Calculated properties

At the HSE06 level, V_Si near the polar-face nitrided SiO2–4H-SiC interface (1.3 Å into the 4H-SiC from interface 2, the C face, (000-1), of 4H-SiC against nitrided SiO2, at a site bonded to 2 C + 2 N) (remark: one site in one model; a metastable level; the defect moves or rebonds away from this site; includes a wider rearrangement of the stack; not converged with the cell's size; this method missed its lab check) shows a vertical +2-to-+1 level measured from the valence band maximum of 4H-SiC of 2.20 eV, a lattice relaxation energy following the vertical +2 → +1 transition of 0.55 eV, a vertical +1-to-+2 level measured from the valence band maximum of 4H-SiC of 1.04 eV, a lattice relaxation energy following the vertical +1 → +2 transition of 0.61 eV and a total mass-weighted displacement, +2/+1 of 1.0 amu^½ Å.